DFT results

YGaN2 (R-3m) | WC | mean electron mass: 0.41 m_e
CaSbAsO6 (P-31m) | MACE-MPA-0 (machine-learned potential) (remark: without LO-TO splitting) | top optical phonon: 692 cm-1
ordered Cd0.5Hg0.5S0.25Se0.75 (P3m1) | DFT-r2SCAN | energy of formation: -0.5 eV/atom
Sr3Sc4O9 (R3) | DFT-r2SCAN | energy of formation: -3.6 eV/atom
TaCo (Pm-3m), -1% biaxial strain in the (001) plane | DFT-r2SCAN (remark: not the ground state) | net moment: 0.9 μB/atom
Pd3Cd7 (Im-3m), constrained to the Pd3Ga7 lattice | DFT-r2SCAN (remark: doubtful) | density of states within about 0.4 eV of the Fermi level: 0.317 states/eV per atom
Mg2LuWO6 (C2/m) | PET-OMAD-S (machine-learned potential) | volume: 12 Å³/atom
Sc3Rh2Pt (P4/mmm) | PET-OMAD-S (machine-learned potential) | volume: 17 Å³/atom